Within r2SCAN, Ti2Pt2GaSb (space group I-42d, No. 122) is found to have a formation energy from the elements of -0.96 eV/atom.
Within r2SCAN, Sr2NbWN5 (space group Cmc2_1, No. 36) is found to have a formation energy from the elements of -1.08 eV/atom.
SrTiF6 (space group Fm-3m, No. 225) was studied in r2SCAN, where its formation energy from the elements equals -3.91 eV/atom.
SnH2F2 (space group P21) was studied in r²SCAN+rVV10, where its formation energy from the elements equals -1.45 eV/atom.
Within r2SCAN, Mg2Co5InB2 (space group P4/mbm, No. 127) is found to have a formation energy from the elements of -0.08 eV/atom.
TaNiB (space group Cmcm) was studied in r2SCAN, where its formation energy from the elements equals -0.64 eV/atom.
Mn3Zn2Ga2 (space group C2/m) was studied in r2SCAN, where its formation energy from the elements equals -0.11 eV/atom.
Ba6AuP2N (space group P21/c) was studied in r²SCAN+rVV10, where its formation energy from the elements equals -0.90 eV/atom.
Rb2Cu2VTe4 (space group C222, No. 21) was studied in r²SCAN+rVV10, where its formation energy from the elements equals -0.66 eV/atom.
Within r2SCAN, Y4AlSb (space group F-43m) is found to have a formation energy from the elements of -0.59 eV/atom.
Within r²SCAN+rVV10, Rb3Sm2HoTe6 (space group C2/m, No. 12) is found to have a formation energy from the elements of -1.66 eV/atom.
W2Ni6Ru (space group C2/m) was studied in r2SCAN, where its formation energy from the elements equals 0.02 eV/atom.
Within r2SCAN, YThOsGa (space group Amm2, No. 38) is found to have a formation energy from the elements of -0.55 eV/atom.
Na2AmAtO6 (space group R-3) was studied in r2SCAN, where its formation energy from the elements equals -1.64 eV/atom.
Within r2SCAN, Ta4Fe2C (space group Fd-3m, No. 227) is found to have a formation energy from the elements of -0.32 eV/atom.
Ba3Cu2Al2F16 (space group P2_1, No. 4) was studied in r²SCAN+U, where its formation energy from the elements equals -3.54 eV/atom.
Within r2SCAN, Co8Pt3 (space group C2/m) is found to have a formation energy from the elements of -0.07 eV/atom.
CaPtAl2Si (space group I4mm) was studied in r2SCAN, where its formation energy from the elements equals -0.87 eV/atom.
Ti8CoPd3 (space group P4/mmm, No. 123) was studied in r2SCAN, where its formation energy from the elements equals -0.40 eV/atom.
Within r2SCAN, La8CoAu2 (space group C2/m, No. 12) is found to have a formation energy from the elements of -0.32 eV/atom.
Within r²SCAN+U, Cs2AcPuO6 (space group Fm-3m, No. 225) is found to have a formation energy from the elements of -2.65 eV/atom.
C4H12N18O4Zn (space group P2_1/c, No. 14) was studied in r²SCAN+rVV10, where its formation energy from the elements equals -0.24 eV/atom.
Within r2SCAN, TiNi5Sb (space group P4/mmm, No. 123) is found to have a formation energy from the elements of -0.24 eV/atom.
Within r2SCAN, La4Ti2O4Se5 (space group Cmc2_1, No. 36) is found to have a formation energy from the elements of -2.81 eV/atom.
Ca5Sn3Br16 (space group Cm, No. 8) was studied in r²SCAN+rVV10, where its formation energy from the elements equals -1.72 eV/atom.
KBa2LaF8 (space group I-4m2, No. 119) was studied in r2SCAN, where its formation energy from the elements equals -4.09 eV/atom.
Within r2SCAN, ordered TiPdCuIn0.5Ga0.5 (space group P-4m2, No. 115) is found to have a formation energy from the elements of -0.44 eV/atom.
Within r²SCAN+rVV10, C20H24N2O10 (space group P-1, No. 2) is found to have a formation energy from the elements of -0.46 eV/atom.
As measured, InCl3 (C2/m) has a formation enthalpy of -128.5 kcal/mol (298 K). Within r²SCAN+rVV10, InCl3 (space group R-3, No. 148) is found to have a formation energy from the elements of -1.46 eV/atom.
ordered ZrIn0.75Al0.25 (space group P4/mmm, No. 123) was studied in r2SCAN, where its formation energy from the elements equals -0.45 eV/atom.
NiZn2 (space group Cmcm, No. 63) was studied in r2SCAN, where its formation energy from the elements equals -0.19 eV/atom.
NiRu3Sb8 (space group P2/m) was studied in r2SCAN, where its formation energy from the elements equals -0.24 eV/atom.